Computed values

## a free-standing (010) film of 4 cation layers cut from non-polar orthorhombic (Pbcn) ZrO2, indexed on a 5.0 × 5.6 × 5.2 Å cell, bare
r2SCAN+rVV10 results
remark: not checked against measurements; the Pbcn crystal isn't quite a minimum; it may have no barrier to the lower form; only metastable
mean interplanar spacing of cation planes 1 and 2 over both film surfaces, indexed from each surface inwards: 2.830 Å
mean interplanar spacing of cation planes 2 and 3 over both film surfaces, indexed from each surface inwards: 2.817 Å